Simulation summary

[HISS] self-trapped holes (a peroxide at charge +2) in amorphous In-Ga oxide (In:Ga = 2:1), mean over sites at the top of the valence band, Fermi level at the conduction band minimum, against the perfect film (remark: a learned potential made the glass; not checked against measurements, and a related check on crystals missed): energy of formation for charge state +2 = 3.46 eV
[rev-vdW-DF2] CH3CH(a) → CH3(a) + CH(a) at the Si-terminated CoSi2(111) surface: length of the breaking C-C bond at the TS = 2.08 Å, ν‡ (magnitude of the imaginary frequency, fixed slab) = 480 cm^-1, net Bader charge on the adsorbate in the activated complex = -1.13 e, zero-point energy contribution to the forward activation barrier = -0.10 eV
[HSE06 on r2SCAN geometries] a-InGaO (In:Ga = 1:2), In atom (bonded to 6 O; 3.30 Å from the defect) at an O vacancy (charge +2; the missing O was bonded to 1 In and 2 Ga; nearest metals In at 1.9 Å, Ga at 2.0 Å, Ga at 2.1 Å, In at 3.3 Å and In at 3.4 Å) (remark: such values missed their lab check, which had only other elements; a learned potential made the glass; includes a lasting rearrangement of the glass): ¹¹⁵In quadrupolar coupling constant C_Q = 234 MHz
[HSE06 (relaxed in HSE06)] interstitial hydrogen in low-density amorphous InGaZnO4 (5.24 g/cm³), sample #3, 168 atoms (remark: a learned potential made the glass; not checked against measurements; the RPA puts such levels lower in energy): thermodynamic transition level (+1/-1) below E_C (most favorable site per charge state, only hydride configurations at q = -1) = -0.63 eV, E_CBM − ε(+1/-1), each charge state in its own ground-state site = -0.17 eV
[r2SCAN] 4H-SiC (P63mc) with a substitutional Sn concentration of 3.0×10²¹/cm³ (6.25% of C lattice sites), periodic array of neutral dopants, site beside 4 Si (hexagonal), at the undoped r2SCAN lattice, site symmetry 3m (remark: not checked against measurements; another form is close in energy, and other methods may prefer it): strain along the c axis if the cell were allowed to relax = 3.357 %, eigenstrain perpendicular to the c axis = 1.731 %, (Δa/a)/N_dopant = 7.52 Å3, calculated bandgap variation arising from impurity-induced lattice strain alone = -0.079 eV
[RPBE] single Co adatom on one layer of pseudomorphic Mo on Ta(110) (remark: the same calculation in r2SCAN+rVV10 missed its lab check on metal adatoms; the added element's arrangement is assumed): adatom binding energy relative to the free atom (negative = bound) = -3.728 eV
[RPBE-D3//r2SCAN+rVV10] HF adsorbed on hydroxylated monoclinic HfO2(-111), with 2.3 terminal OH, 2.3 bridging OH and 2.3 H2O per nm², coverage 0.76 per nm², reacted: split into F (on Hf) and H (on O), 1 F-H bond opened (remark: not checked against measurements; other products may be lower): E_ads for reactive adsorption from the gas phase (negative if exothermic) = -1.40 eV
[HSE06 on r2SCAN geometries] heavily doped Si (Fd-3m) with Al substituting for 1.56% of the host atoms (7.7×10²⁰ cm⁻³), neutral dopants in a periodic supercell, undoped r2SCAN lattice parameters, without SOC (remark: not checked against measurements): VBM position above E_F = 0.241 eV, conduction band minimum relative to the Fermi level = 1.287 eV